DFT results

MACE-MPA-0 (machine-learned potential) run on Ba3SrAu2O (C2/m), +1% uniaxial strain along [010] finished: E_strained − E_unstrained = 0.392 meV per atom, σ_uniaxial (tensile > 0) = 0.374 GPa